DFT results

r2SCAN meta-GGA predicts that a dilute Na solute in orthorhombic NiGe (Pnma) has an enthalpy of solution of Na substituting for Ge of 1.17 eV, a Ge-site substitutional solution enthalpy of Na at solute saturation of 1.44 eV, a change in supercell volume on replacing one germanium atom with sodium of 4.2 Å³ and a binding energy between a vacancy and substitutional sodium on the germanium site of 0.76 eV.